Simulation summary

One impact of a neutral 15 eV He atom on bare W(100) (incident along the normal, on a line that passes 1.18 Å from W at the top and 1.37 Å from W 1.5 Å below the top, slab at 0 K, depths below the host's highest atom, negative above it) was studied in r2SCAN molecular dynamics (remark: one trajectory, not a mean), where its gain in potential energy (at 614.8 fs) equals 8.72 eV. Within HISS, N_O near the a-Al2O3/a-InGaZnO4 interface (2.6 Å from interface 2 in a-Al2O3, coordinated by 2 Al) (remark: one site in one model; the same calculation in HSE06 missed its lab check) is found to have a transition level above valence band of amorphous InGaZnO4 (0/-1) of 3.37 eV.